Simulation summary

At the transition-state theory on ωB97M-V//r²SCAN+rVV10 level, the reaction [CH3S]* + HfCl4 → Cl* + [CH3S]HfCl3 at a full inhibitor layer of methanethiol (bound by MeSH + OH* → CH3S* + H2O; 3.3 per nm²) on non-crystalline HfO2 with 6.7 surface OH groups per square nanometer (1.19 nm² cell, gas at 10 Pa) (remark: not checked against measurements; from a constrained structure, not a true saddle; in the adsorbed product the ligand only bridges to the surface; one patch of a glass that a learned potential made; the constraint may raise the top; the products lie above the transition state; with estimated vibrations) shows a log10 of the net rate per site in s⁻¹, ignoring competing reactions (150 °C) of -1.7, a log10 of the net rate per site in s⁻¹, ignoring competing reactions (250 °C) of 1.7 and a log10 of the net rate per site in s⁻¹, ignoring competing reactions (350 °C) of 3.2.